Calculated properties

Compound  Space group  System  Method  Result
Pb$_{2}$SnSe$_{2}$Te  I4mm  -1.5% uniaxial strain along [100]  PET-MAD-S 1.6 (machine-learned potential)  elastic strain energy 0.865 meV/atom; σ$_{uniaxial}$ (tensile > 0) -0.592 GPa
Sr$_{2}$TiSnO$_{6}$  Fm$\bar{3}$m  on the lattice of Ba2TiSnO6  GGA-PBE  Hill shear modulus 78.38 GPa; modulus of elasticity (Hill average) 193.4 GPa; elastic stiffness constant C$_{11}$ 222.3 GPa; elastic stiffness constant C$_{12}$ 70.30 GPa; elastic stiffness constant C$_{44}$ 80.02 GPa
tungsten phosphide  P$\bar{6}$m2  -  BLYP  DOS within ~0.2 eV of E$_{F}$ 0.442 states/eV per atom; Fermi velocity averaged over the Fermi surface 6.004 10⁵ m/s
SnGe$_{9}$Si$_{2}$  P3m1  -1.2% biaxial strain in the (0001) plane  GFN1-xTB (tight binding)  V/N 24.2 A^3/atom